AgCl₅Na₄ [#87], temperature: 250 | Boltzmann equation in PET-MAD, on a structure that the potential relaxed and DFT didn't | proportion of lattice thermal conductivity due to interband phonon tunnelling at 250 K (Boltzmann transport, machine-learned interatomic potential) 22 % | 4ph share of the total scattering rate of heat-carrying phonons at 250 K (phonon BTE with an ML potential) 16 % | MLIP-BTE mean free path Λ50 at 50% thermal conductivity accumulation at 250 K 6.4 nm